DFT results

* C3H5Sb3O8 (Cmc21): rVV10 ρ 4.146 g/cm3, average nearest-neighbor distance 1.540 angstrom, lattice constant a 16.88 angstrom, b-axis length 8.745 angstrom, mean bond length between the Sb site and its 2 nearest neighbours 2.010 angstrom